Simulation summary

## thallium copper zirconium selenide TlCuZrSe₃ (#63), (110)-oriented surface, t_film = 11.0 Å
r2SCAN+rVV10+SOC results
remark: doubtful: it includes the strain energy of another functional's geometry
surface energy per unit area: 0.62 J/m²

## InAlAsSb(100) surface (#31), t_film = 10.8 Å
PET-MAD-S 1.6 (machine-learned potential) results
surface energy per unit area: 0.54 J/m²

## tantalum nickel silicide TaNiSi (#189), (10-10)-oriented surface, t_film = 15.9 Å
DFT-HSE06 results
remark: doubtful: it includes the strain energy of another functional's geometry
surface energy per unit area: 2.96 J/m²

## lutetium titanium oxide Lu₂TiO₅ (#63), (001)-oriented surface, t_film = 15.4 Å
MACE-MPA-0+D3(BJ) (machine-learned potential) results
surface energy per unit area: 1.73 J/m²

## Zn₂GaNO₂(100) surface (#36), t_film = 4.8 Å
HISS results
remark: doubtful: it includes the strain energy of another functional's geometry
surface energy per unit area: 0.95 J/m²

## tantalum nickel germanide TaNiGe (#62), (100)-oriented surface, t_film = 9.3 Å
N12 results
remark: doubtful: it includes the strain energy of another functional's geometry
surface energy per unit area: 2.98 J/m²

## Mn₂Co₃Al intermetallic (#65), (010)-oriented surface, t_film = 11.9 Å
DFT-PBEsol results
surface energy per unit area: 3.06 J/m²

## quartz-type GeO₂(10-11) surface, t_film = 6.9 Å
DFT-r2SCAN results
surface energy per unit area: 1.36 J/m²

## barium zinc germanide Ba₃Zn₄Ge₂ (#12), (110)-oriented surface, t_film = 4.1 Å
DFT-r2SCAN results
surface energy per unit area: 0.60 J/m²

## AuCu₅ intermetallic (#189), (10-10)-oriented surface, t_film = 3.9 Å
DFT-PBEsol results
surface energy per unit area: 1.72 J/m²

## cobalt zinc silicide Co₂ZnSi (#225), (110)-oriented surface, t_film = 7.9 Å
DFT-r2SCAN results
surface energy per unit area: 1.87 J/m²

## TaSiC2 (Cm), (010) surface, 8.1 Å film
DFT-r2SCAN results
surface energy per unit area: 2.05 J/m²

## In₂Ga₂P₃As(010) surface (#8), t_film = 10.1 Å
SCAN+rVV10 results
remark: doubtful: it includes the strain energy of another functional's geometry
surface energy per unit area: 0.72 J/m²

## ScCoBN (P4/nmm), (100) surface, 4.9 Å film
vdW-DF3-opt2 results
remark: doubtful: it includes the strain energy of another functional's geometry
surface energy per unit area: 2.75 J/m²

## strontium technetium oxide SrTcO₃ (#12), (110)-oriented surface, t_film = 10.4 Å
HISS results
remark: doubtful: it includes the strain energy of another functional's geometry
surface energy per unit area: 0.85 J/m²

## Ti₅IrGa₂ intermetallic (#139), (100)-oriented surface, t_film = 4.5 Å
MACE-MPA-0 (machine-learned potential) results
surface energy per unit area: 1.58 J/m²

## YPt2Cu2 (I4/mmm), (100) surface, 7.5 Å film
MACE-MPA-0 (machine-learned potential) results
surface energy per unit area: 1.31 J/m²

## Au2GaTe3 (Cc), (010) surface, 6.6 Å film
WC results
remark: doubtful: it includes the strain energy of another functional's geometry
surface energy per unit area: 0.38 J/m²

## Ga2NP (Pmc21), (110) surface, 9.1 Å film
DFT-PBEsol results
surface energy per unit area: 0.75 J/m²

## calcium scandium boride CaScB₄ (#191), (11-20)-oriented surface, t_film = 6.3 Å
DFT (LDA) results
remark: doubtful: it includes the strain energy of another functional's geometry
surface energy per unit area: 2.32 J/m²

## Mg₃Y₃Au₂Ga intermetallic (#189), (10-10)-oriented surface, t_film = 13.1 Å
DFT-HSE06 results
remark: doubtful: it includes the strain energy of another functional's geometry
surface energy per unit area: 1.31 J/m²

## LaBi₃ intermetallic (#139), (100)-oriented surface, t_film = 9.4 Å
DFT-r2SCAN results
surface energy per unit area: 0.57 J/m²

## FePt4Pd4 (I4/mmm), (110) surface, 11.6 Å film
DFT-PBEsol results
surface energy per unit area: 1.95 J/m²

## TiCo₃ intermetallic (#166), (0001)-oriented surface, t_film = 12.3 Å
DFT-PBEsol results
remark: doubtful
surface energy per unit area: 2.57 J/m²